Computed values

Crystal & Space group & Functional & Mean atomic volume [Å^3/atom] \\
\hline
chalcopyrite copper aluminium ditelluride & - & r²SCAN & 27.4 \\
Ge₂SeS₂ & P2₁/c & r²SCAN & 27.1 \\
BeSi₂CN₂ & Cmc2₁ & HSE06 & 8.9 \\
KMg₂(BF₄)F₄ & P2₁/m & r²SCAN & 13.5 \\